[LDA] Sr2PtCu (space group R3m): near-Fermi-level density of states (DOS, window half-width ≈ 0.2 eV) = 0.684 states/eV per atom, mean magnitude of the group velocity on the Fermi surface = 4.136 10⁵ m/s
[PBEsol] Ti2Ta3 (space group I4/mmm): near-Fermi-level density of states (DOS, window half-width ≈ 0.2 eV) = 1.912 states/eV per atom, Voigt–Reuss–Hill shear modulus = 29.40 GPa, Hill-averaged Young's modulus = 83.14 GPa, elastic stiffness constant C11 = 185.5 GPa, elastic stiffness constant C12 = 143.2 GPa, elastic stiffness constant C13 = 150.6 GPa
[vdW-DF-C09] ordered HgS0.75Se0.25 (space group I4/mmm): near-Fermi-level density of states (DOS, window half-width ≈ 0.2 eV) = 0.435 states/eV per atom, Voigt–Reuss–Hill shear modulus = 25.95 GPa, Hill-averaged Young's modulus = 71.35 GPa, elastic stiffness constant C33 = 158.0 GPa, elastic stiffness constant C44 = 17.60 GPa, transverse sound velocity vt of the polycrystalline aggregate = 1.625 km/s
[r²SCAN] Al4Cu2Rh (space group R-3m): near-Fermi-level density of states (DOS, window half-width ≈ 0.2 eV) = 0.420 states/eV per atom
[rMS-RPBEl] TiLaAs2 (space group R-3m): near-Fermi-level density of states (DOS, window half-width ≈ 0.2 eV) = 0.594 states/eV per atom, mean magnitude of the group velocity on the Fermi surface = 3.899 10⁵ m/s
[HSE06] La3CAs (space group Pm-3m): near-Fermi-level density of states (DOS, window half-width ≈ 0.2 eV) = 0.580 states/eV per atom
[PBEsol] ordered Nb0.5Ta0.5Al (space group Cmmm): near-Fermi-level density of states (DOS, window half-width ≈ 0.2 eV) = 0.466 states/eV per atom, mean magnitude of the group velocity on the Fermi surface = 4.745 10⁵ m/s, direction-averaged Drude plasma frequency = 5.479 eV, (ρλ)_avg over directions = 11.69 10⁻¹⁶ Ω m²
[HSE06] AlSc3 (space group I4/mmm): near-Fermi-level density of states (DOS, window half-width ≈ 0.2 eV) = 0.450 states/eV per atom, mean magnitude of the group velocity on the Fermi surface = 3.242 10⁵ m/s